Calculated properties

supported Mg cluster (6 atoms) on clean TiO2(110) in the rutile structure, minimum-energy configuration found, non-reacted with the surface; rev-vdW-DF2 (remark: the same calculation in r2SCAN+rVV10 missed its lab check; a larger cell may hold a lower, longer shape; rests on an intact structure that is metastable against reacting with the surface; the program warned about an electronic state; depends on the slab's thickness); energy to detach one atom as an isolated adatom -0.75 eV
6-atom Zn cluster supported on α-cristobalite SiO2(101) with a single-silanol density of 4.9 nm⁻², minimum-energy configuration found, non-reacted with the surface; r2SCAN+rVV10 (remark: this method missed its lab check; a larger cell may hold a lower, longer shape); energy to detach one atom as an isolated adatom 0.40 eV
a 6-atom Nb cluster on monolayer MoSe2, lowest form found, unreacted with the surface; DFT-PBEsol (remark: the same calculation in r2SCAN+rVV10 missed its lab check; the program warned about an electronic state); energy to detach one atom as an isolated adatom 3.58 eV; binding energy per atom against free atoms (positive if bound) 5.38 eV
4-atom Al cluster on hydroxylated monoclinic HfO2(-111), with 2.3 terminal OH and 2.3 bridging OH per nm², minimum-energy configuration found, non-reacted with the surface; rev-vdW-DF2 (remark: the same calculation in r2SCAN+rVV10 missed its lab check; rests on an intact structure that is metastable against reacting with the surface); energy to detach one atom as an isolated adatom 0.71 eV; energy to split into adsorbed clusters of 2 and 2 atoms 1.29 eV
Sb_5 on clean ZrN(100), minimum-energy configuration found, non-reacted with the surface; r2SCAN+rVV10 (remark: this method missed its lab check; the program warned about an electronic state; the flat form isn't level); energy to detach one atom as an isolated adatom -0.26 eV
4-atom Pd nanocluster on a single-layer 1T-PtSe2 nanosheet, minimum-energy configuration found, non-reacted with the surface; r2SCAN+rVV10 (remark: this method missed its lab check; rests on an intact structure that is metastable against reacting with the surface); energy to detach one atom as an isolated adatom 0.51 eV; energy to split into adsorbed clusters of 2 and 2 atoms 0.81 eV